Computed values

4H-SiC [P63mc], Be on Si's site next to Cl on C's site, in its lowest form at each charge by hybrid DFT (HSE06) (remark: not checked against measurements) → relaxation volume (charge 0) 8.1 Å³, slope of the formation energy with tensile biaxial strain in the (001) plane (charge 0) -222 meV/%, slope of the formation energy with tensile strain under uniaxial stress along [100] (charge 0, minimum over orientations) -97 meV/%, slope of the formation energy with tensile strain under uniaxial stress along [100] (charge 0, maximum over orientations) -73 meV/%